DFT results

rock-salt LiF (100) grown on tetragonal AcOCl (001) / r2SCAN+rVV10 / work of separation: 0.207 J/m² / shortest distance across: 2.63 Å / interface dipole: -0.741 eV
hexagonal TaS2 (0001) grown on C49 ZrSi2 (021) / r2SCAN+rVV10 / work of separation: 0.784 J/m² / shortest distance across: 2.21 Å / contact potential: 1.21 eV